Simulation summary

Task: estimate the HSE06 result for a Si vacancy with N in place of C beside it near the interface of nitrided SiO2 on the polar faces of 4H-SiC (3.2 Å into the 4H-SiC from interface 1, the Si face, (0001), of 4H-SiC against nitrided SiO2) (remark: one site in one model; this method missed its lab check).
Answer: Fermi contact term of the C-13 hyperfine interaction on the highest-spin-density atom, charge state -2 114.1 MHz

Task: estimate the HSE06 result for C_O + H near the interface of amorphous HfO2 on amorphous InGaZnO4 (3.1 Å into the amorphous InGaZnO4 from interface 1) (remark: one site in one model; its depth differs with its charge; this method missed its lab check).
Answer: Fermi contact term of the C-13 hyperfine interaction on the highest-spin-density atom, charge state 0 87.9 MHz

Task: estimate the HSE06 result for interstitial C near the interface of Al2O3 on 4H-SiC(0001) (0.6 Å into the amorphous Al2O3 from interface 2, the C face, (000-1), of 4H-SiC against Al2O3, bonded to 1 C + 1 O at charge +2, bonded to 1 Al + 1 C + 1 O at charge -4) (remark: one site in one model; this method missed its lab check).
Answer: Fermi contact term of the C-13 hyperfine interaction on the highest-spin-density atom, charge state -1 249.4 MHz

Q: What does HSE06 give for C on N's site with added H near the interface of pseudomorphic Al0.25Ga0.75N on GaN(0001) (4.2 Å into the GaN from interface 1, the Ga face, (0001), of GaN against Al0.25Ga0.75N) (remark: one site in one model; the passivant doesn't stay bonded at the defect; this method missed its lab check)?
A: The Fermi contact term of the C-13 hyperfine interaction on the highest-spin-density atom, charge state +1 is 34.6 MHz.